Simulation summary

At the HSE06+D3 level, a sheet of Po2Bi2S (two layers, parallel, Po over Bi) shows a theoretical band gap of 0.8 eV.

According to GGA-PBEsol, A15 Ta3Ge (Pm-3n) has a formation energy of -0.2 eV per atom.